At the r²SCAN level, Ti8AlGa5 in C2/m shows a calculated density of 5.751 g/cm3, an average nearest-neighbor distance ⟨d_NN⟩ of 2.547 Å, an a-axis lattice constant of 10.18 Å, a b lattice parameter of 9.748 Å, a unit cell dimension c of 5.093 Å and a ∠(a, c) of the conventional cell of 119.9 degrees.

At the MACE-MPA-0 (machine-learned potential) level, a neutral V_Zn center in hexagonal ScZn2 in P6/mmm, #191 (Sc-rich case, periodic cell with 36 atoms) shows an energy of formation of 1.05 eV.

At the PET-OMAD-S (machine-learned potential) level, BaAg3In4 in P4/mmm shows a Voigt–Reuss–Hill shear modulus of 15.26 GPa, a Hill-averaged Young's modulus of 41.67 GPa, a C11 of 75.86 GPa, a C12 of 28.21 GPa, a C13 of 47.07 GPa and a C33 of 71.94 GPa.

At the PBEsol level, monoclinic AlGa4NP4 in Cm, #8 shows an alloy formation enthalpy from the Imm2 parent compounds Ga5NP4 and Al5NP4 of -10.01 meV per atom.